Computed values

We ran HSE06 on a Ru interstitial in rutile magnesium difluoride (P42/mnm, #136) (each chemical potential set to the energy per atom of the pure element) (remark: a lower state may be missing; a hybrid suits this metal reservoir poorly; not checked against measurements) and found that its formation energy in the 0 charge state with the Fermi level at the valence band maximum is 8.39 eV, its formation energy in the -1 charge state with the Fermi level at the valence band maximum is 16.80 eV and its formation energy in the -2 charge state with the Fermi level at the valence band maximum is 25.70 eV.

We ran r²SCAN on an O atom (bonded to 2 Ga and 1 Zn; 3.11 Å from the defect) at an O vacancy holding one H (charge +1; as H on metal; the missing O was bonded to 1 Ga and 2 Zn; nearest metals Zn at 2.0 Å, Ga at 2.1 Å, Zn at 2.3 Å, Ga at 2.9 Å and Ga at 3.2 Å) in Ga-Zn-O in the amorphous phase (Ga:Zn at. ratio 1:1) (remark: such values missed their lab check; a learned potential made the glass; the sign means little, as η is near 1) and found that its nuclear quadrupole coupling constant C_Q of ¹⁷O is -3.81 MHz and its asymmetry parameter of the nuclear quadrupole interaction is 0.91.

We ran r2SCAN+rVV10 on the removal of one surface atom as NH3(g) on AlN(0001) (0.75 ML NH2 and 0.25 ML NH3 filling the Al top sites) + 2.0 HF adsorbed per nm² (lateral cell area of 1.00 nm²) (remark: not checked against measurements; an upper bound; the polar slab has an unscreened field) and found that its E_removal (easiest site found, any ligands from the surface) is 0.38 eV.

When ScN (scandium(III) nitride) (Fm-3m, #225) (under uniaxial tension along [110], all other stress components relaxed) is calculated with GGA-PBEsol (remark: the same calculation in r2SCAN missed its lab check; in r2SCAN an instability sets in before the peak), the ideal tensile strength (first maximum of the true stress) is 47.9 GPa.

When substitutional C on the Si site near the SiO2/4H-SiC(11-20) interface (3-C, 1-O bonded site in 4H-SiC, 0.9 Å from interface 1) is calculated with HSE06 (remark: one site in one model; this method missed its lab check), the (0/-1) charge transition level above the VBM of 4H-SiC is 3.10 eV, the energy of the 4H-SiC CBM above the 0/-1 transition level is 0.03 eV, the (0/-1) charge transition level above the a-SiO2 VBM is 5.51 eV and the (0/-1) charge transition level below the CBM of amorphous SiO2 is 1.96 eV.

When CH3OH(ads) → CH3O(ads) + H(ads) on clean Si-terminated ZrSi2(021), axes c < a < b is calculated with harmonic transition-state theory on r2SCAN+rVV10//rev-vdW-DF2 (remark: the same calculation in rev-vdW-DF2 missed its lab check on barriers), the log10(kf/s⁻¹) at 200 °C is 10.4, the log10(kf/s⁻¹) at 300 °C is 10.8, the log10(kf/s⁻¹) at 400 °C is 11.2, the log10(k_rev/s⁻¹) at 300 °C, per site at unit coverages is -4.0 and the log10 of the reactive sticking coefficient at 300 °C is 0.0.

When the gas-phase reaction Ga(C2H5)2F + HF → Ga(C2H5)F2 + C2H6 is calculated with transition-state theory with Eckart tunneling on ωB97M-V//ωB97X-D3(BJ) (remark: this method missed its lab check on rates), the log₁₀ of the rate coefficient in cm³ molecule⁻¹ s⁻¹ at 100 °C in the high-pressure limit is -16.9, the log₁₀ of the rate coefficient in cm³ molecule⁻¹ s⁻¹ at 200 °C in the high-pressure limit is -16.1, the log₁₀ of the rate coefficient in cm³ molecule⁻¹ s⁻¹ at 300 °C in the high-pressure limit is -15.5 and the log₁₀ of the rate coefficient in cm³ molecule⁻¹ s⁻¹ at 400 °C in the high-pressure limit is -15.1.

We ran rev-vdW-DF2 on SiH4/NiSi2(111) (Si termination, CO precoverage 7.8 nm⁻²) (simulation cell of 1.15 nm² in the surface plane) (remark: this method missed its lab check on clean surfaces; the surface itself rearranges; the layer rearranges into a lower form than its reference; an adsorbed state may be short-lived; the layer has a lower arrangement that the search missed; the layer is metastable) and found that its surface binding energy of the adsorbate, Eb (negative if bound) is -0.33 eV and its E_ads − E_ads(clean surface), positive if weaker is -0.13 eV.

When the gas-phase ion-pair formation e⁻ + C5Me5H → C5Me5⁺ + H⁻ + e⁻ (parent molecule: pentamethylcyclopentadiene) is calculated with CCSD(T)//ωB97X-D3(BJ) (remark: not checked against measurements), the 0 K thermochemical threshold energy is 9.63 eV.

When a Mg–Mg defect pair (Mg_In–Mg_In) in cubic diindium trioxide (charge -1, spin 1/2, on the In site with 6 O at a mean 2.18 Å and the In site with 6 O at a mean 2.19 Å, about C1 symmetry, nucleus: In with 6 O at 2.12 to 2.27 Å, 2.27 Å from the atom with the most spin) is calculated with DD-PBE0 on HSE06 geometries (remark: this charge is never the stable one), the e²Qq/h of ¹¹⁵In is 170 MHz and the site spin magnetisation (Voronoi-cell integration) is -0.006 electrons.

We ran r2SCAN+rVV10 on InMe3 adsorbed on fluorinated hexagonal La2O3(0001), with 15.0 F per nm² (coverage 0.83 per nm², intact) (remark: one of several forms of this termination; the surface is metastable, as it has a lower form) and found that its surface deformation energy is 0.10 eV, its adsorbate strain energy (distortion/interaction analysis) is 0.06 eV, its adsorbate-surface interaction energy relative to the deformed fragments is -1.26 eV and its Ec^nl contribution to E_ads is -0.34 eV.

When the etch step *Zn + *OH + HI(g) → *Zn-I + H2O(g) (HI turning OH into H2O) on hydroxylated wurtzite ZnO(0001), with 5.6 bridging OH per nm² (1.08 nm² cell) is calculated with r2SCAN+rVV10 (remark: the polar slab has an unscreened field), the change in supercell dipole along the outward surface normal, from the pre-reaction surface to the post-reaction surface free of gaseous products is -0.61 e Å.

When the etch step (*N)(*O)2SiF + HF(g) + H2O(g) → (*N)(*O)SiF2 + *OH + H2O(g) (HF breaking the Si-O back bond, with H2O as the proton's relay) on amorphous Si2N2O surface bearing 1.7 NH2 groups, 3.4 OH groups and 3.4 NH groups per square nanometer (reacting Si with initial Si–F 1.59 Å, Si–O 1.62 and 1.62 Å and Si–N 1.70 Å, 1.62 Å bond cleaved, 1.18 nm² supercell) is calculated with HSE06-D3(BJ)//r2SCAN+rVV10 (remark: one patch of a glass that a learned potential made; one site of one small amorphous model; the surface is metastable, as it has a lower form), the calculated electronic band gap of the thin slab prior to the step, with surface states included is 5.28 eV, the slab valence band maximum (VBM) including surface states, relative to vacuum, before reaction is -6.67 eV and the E_LUMO (slab, before reaction, vs. vacuum) is -1.39 eV.

When CO(ads) on clean Ag(111) (undissociated, 0.87 molecules/nm²) is calculated with r2SCAN+rVV10 (remark: this method missed its lab check), the adsorption energy, negative when adsorption is favourable is -0.37 eV.

When an ordered monolayer of the carboxylic acid C13H26O2 (R-COOH → RCOO* + ½ H2, R = dodecyl) on bare Ti(0001) (4.49 molecules per nm², 1 per cell) is calculated with rev-vdW-DF2 (remark: this kind of calculation missed its lab check; r2SCAN+rVV10's magnetism here may be an artefact; such tilts were far too large; a carboxylate has bent over, and binds through its carbon too; without spin, though the layer may be magnetic), the chain tilt θt away from the perpendicular to the surface is 40 deg.

When Rh_3/m-ZrO2(-111) (clean surface) (most favorable lying-down configuration) is calculated with r2SCAN+rVV10, the closest Rh···Rh contact within the cluster is 2.55 Å, the minimum distance to surface O atoms is 2.02 Å, the Σq_Bader over the cluster atoms is 0.07 e, the cluster net spin magnetic moment from Hirshfeld analysis is 2.7 μ_B and the adhesion energy of the cluster to the support, without cluster relaxation energy (positive = attractive) is 5.16 eV.